DFT results

When Ti2Se3 [R-3c, no. 167] is calculated with MACE-MPA-0 (machine-learned potential), the bulk modulus is 70 GPa.